Computed values

We ran GGA-PBEsol on GaAl4As5 [I-4] (remark: doubtful) and found that its mean electron effective mass is 0.32 m_e.
When In4BP3Sb2 [Cm] is calculated with r2SCAN+rVV10 (remark: doubtful: the gap is so narrow that the bands may be inverted), the mean electron effective mass is 0.24 m_e.
We ran DFT-LDA on orthorhombic Ba3CdO4 [#65] and found that its mean electron effective mass is 0.32 m_e.
We ran r²SCAN on tetragonal CdAgPO4 [#82] and found that its mean electron effective mass is 0.42 m_e.
When orthorhombic ordered In0.8Al0.2As0.4P0.6 [#44] is calculated with r²SCAN, the mean electron effective mass is 0.08 m_e.
When monoclinic InB3P2Sb2 [#5] is calculated with HSE, the mean electron effective mass is 0.25 m_e.
When trigonal CaInSnH [#156] is calculated with rSCAN, the mean electron effective mass is 0.20 m_e.
We ran HSE on monoclinic ordered Mg0.4Cd0.2Hg0.2Zn0.2S [#8] and found that its mean electron effective mass is 0.22 m_e.
When tetragonal SrAg2S2 [#141] is calculated with WC, the mean electron effective mass is 0.32 m_e.
When orthorhombic SrCaHgF6 [#44] is calculated with GGA-PBEsol, the mean electron effective mass is 0.68 m_e.
When tetragonal Ti2Rh2BiAs [#115] is calculated with r2SCAN+D3(BJ), the mean electron effective mass is 0.70 m_e.
When rhombohedral La2SeF2Cl2 [#166] is calculated with optB88-vdW, the mean electron effective mass is 1.09 m_e.
We ran r2SCAN+D3(BJ) on rhombohedral CaZn2SeO6 [#146] and found that its mean electron effective mass is 0.37 m_e.
When NaAuS2 [Pmmm] is calculated with MGGAC, the mean electron effective mass is 0.33 m_e.
We ran SCAN+rVV10 on rhombohedral AgNaSn2I6 [#146] and found that its mean electron effective mass is 0.52 m_e.
We ran r²SCAN on rhombohedral AuAlTe2 [#166] and found that its mean electron effective mass is 0.28 m_e.
When trigonal TiSnPtS6 [#156] is calculated with DFT-LDA (remark: doubtful: the gap is so narrow that the bands may be inverted), the mean electron effective mass is 0.81 m_e.
We ran r²SCAN on Sc2InAl2N5 [R3m] and found that its mean electron effective mass is 0.52 m_e.
When monoclinic K2PbSeTe [#11] is calculated with TM, the mean electron effective mass is 0.38 m_e.
We ran GAM on NaGaH4 [F-43m] and found that its mean electron effective mass is 0.56 m_e.
When monoclinic SnZr2S2Se4 [#5] is calculated with r2SCAN+D3(BJ), the mean electron effective mass is 0.46 m_e.
We ran GGA-PBEsol on rhombohedral NaAl2BiO6 [#146] and found that its mean electron effective mass is 0.34 m_e.
We ran optB88-vdW on orthorhombic AuSbS2 [#62] and found that its mean electron effective mass is 0.59 m_e.
We ran rVV10 on tetragonal ordered Ba0.8Ca0.2S [#139] (remark: doubtful) and found that its mean electron effective mass is 0.46 m_e.
When cubic BaMg3O4 [#221] is calculated with TASK, the mean electron effective mass is 0.35 m_e.
We ran HSE06+D3(BJ) on Sn3GeS2Se6 [P3m1] and found that its mean electron effective mass is 0.47 m_e.
We ran mTASK on orthorhombic ordered Sn0.75Si0.25O2 [#71] and found that its mean electron effective mass is 0.27 m_e.
When tetragonal Cu2TlAlS4 [#82] is calculated with HSE, the mean electron effective mass is 0.20 m_e.
When monoclinic Al2InB2As5 [#8] is calculated with PBEsol+D3(BJ) (remark: doubtful: the gap is so narrow that the bands may be inverted), the mean electron effective mass is 0.29 m_e.
When cubic Na8Se3O [#221] is calculated with GGA-PBEsol, the mean electron effective mass is 0.24 m_e.
We ran mTASK on LuTaO4 [I41/a] (remark: doubtful) and found that its mean electron effective mass is 2.25 m_e.
We ran mTASK on BaCdOS [P63mc] and found that its mean electron effective mass is 0.34 m_e.